Calculated properties

| crystal | space group | case | theory | hole mass (harmonic mean over directions) [m_e] |
|---|---|---|---|---|
| GaAl7P8 | Pm | +2% uniaxial strain along [010], other dimensions held | optB88-vdW | 0.428 |